Calculated properties

| Crystal | Symmetry | Method | min. optical phonon freq. at Γ (imag. as negative) [cm-1] |
|---|---|---|---|
| CaSnN2O8 | C2/m | MACE-MPA-0 (machine-learned potential) | -71.28 |